Calculated properties

crystal; symmetry; method; atomic volume [Å³/atom]
La6Ti3O5Se9; C2/m; r²SCAN; 21.2
Sc3Ni2Ga; P4/mmm; r²SCAN; 16.6